When orthorhombic Sr2GaSi3 (#69) is calculated with r2SCAN meta-GGA, the mean atoms-in-molecules (AIM) charge on Sr is 1.31 e, the mean atoms-in-molecules (AIM) charge on Ga is -0.46 e and the mean atoms-in-molecules (AIM) charge on Si is -0.72 e.
When cubic SnAs2 (#205) is calculated with r2SCAN+rVV10, the mean atoms-in-molecules (AIM) charge on Sn is 0.90 e and the mean atoms-in-molecules (AIM) charge on As is -0.45 e.
When triclinic C28H20Cl2F10P2Pt (#2) is calculated with r2SCAN+rVV10, the mean atoms-in-molecules (AIM) charge on Pt is 0.24 e, the mean atoms-in-molecules (AIM) charge on C is 0.08 e, the mean atoms-in-molecules (AIM) charge on P is 1.88 e, the mean atoms-in-molecules (AIM) charge on H is 0.07 e, the mean atoms-in-molecules (AIM) charge on Cl is -0.49 e and the mean atoms-in-molecules (AIM) charge on F is -0.67 e.
When monoclinic Cs3Pb2PaTe6 (#12) is calculated with r2SCAN+rVV10, the mean atoms-in-molecules (AIM) charge on Cs is 0.76 e, the mean atoms-in-molecules (AIM) charge on Pb is 0.80 e, the mean atoms-in-molecules (AIM) charge on Pa is 1.94 e and the mean atoms-in-molecules (AIM) charge on Te is -0.97 e.